At the ωB97M-V/SMD//B3LYP-D4 level, the third transition state in the aqueous cleavage of the Si-Si bond of SiH(OH)-SiH2 in the ring SiH(OH)(SiH2)5 (a cluster model of amorphous silicon) by HF (3 further explicit waters, etchant at 1 mol/L, associative path; at this point: 2 H transfers) shows an IAO net charge q(Si) of the central atom of 1.28 e and an IAO charge on the leaving Si of -0.14 e. At the rev-vdW-DF2//r2SCAN+rVV10 level, the removal of one surface atom as NO(g) on initially clean ZrN(100) after O-for-N substitution at 2.4 nm⁻² (surface unit cell of 0.84 nm²) (remark: not checked against measurements; an upper bound) shows a removal energy of the most easily removed site found, with surface species providing any ligands of 10.20 eV.